DFT results

We ran GW (G0W0 from PBE) on rhombohedral Ca2TlIO6 in R3 and found that its calculated smallest direct gap is 4.196 eV.
When tetragonal Ga6As5Sb in P-4m2 is calculated with DFT-HSE06, the calculated smallest direct gap is 1.016 eV.
When hexagonal MgCdSSe in P63mc is calculated with DFT-HSE06, the calculated smallest direct gap is 2.317 eV.
We ran AM05 on trigonal Ca2SF2 in P-3m1 (+1.5% shear strain between [0001] and [1-100]) and found that its calculated smallest direct gap is 3.902 eV.
We ran SCAN+rVV10 on tetragonal Mg2PbGeAs4 in I-4 and found that its calculated smallest direct gap is 0.599 eV.
When monoclinic Sr2AuBiO6 in C2/m is calculated with DFT-r2SCAN, the calculated smallest direct gap is 1.933 eV.
We ran r2SCAN50 on AlSiCN in P3m1 (-1.2% biaxial strain in the (0001) plane) and found that its calculated smallest direct gap is 8.300 eV.
When MgSnO3 in R32 is calculated with GW (G0W0 from HSE06), the calculated smallest direct gap is 5.011 eV.
We ran DD-r2SCANH on triclinic CdHgIn2F10 in P-1 and found that its calculated smallest direct gap is 7.028 eV.
When Ge2SiN4 in Imma (-2.25% biaxial strain in the (001) plane, other dimensions held) is calculated with optB88-vdW, the calculated smallest direct gap is 2.657 eV.
When cubic TiRuAl2 in F-43m (at 12 GPa) is calculated with DFT-HSE06, the calculated smallest direct gap is 1.034 eV.
We ran DFT-HSE06 on triclinic Ga4Se3S5 in P1 and found that its calculated smallest direct gap is 1.957 eV.
We ran DFT-HSE06 on Mg3V2O8 in Cmce (+1% biaxial strain in the (001) plane, other dimensions held) and found that its calculated smallest direct gap is 5.068 eV, its E_strained − E_unstrained is 1.868 meV atom⁻¹ and its ⟨σ∥⟩ (tension positive) is 2.656 GPa. When unstrained Mg3V2O8 (Cmce) is measured, the optical gap is 3.85 eV (fundamental absorption boundary, optical absorption).
When monoclinic Tl2ZrCl4IBr in Cm (+4.5% biaxial strain in the (001) plane, other dimensions held) is calculated with vdW-DF3-opt1, the calculated smallest direct gap is 2.584 eV.
We ran DFT-HSE06 on hexagonal GaAl2As3 in P63mc and found that its calculated smallest direct gap is 1.937 eV.
When half-Heusler NbRuSb in F-43m (-3.6% biaxial strain in the (001) plane) is calculated with v2-sregTM, the calculated smallest direct gap is 1.366 eV.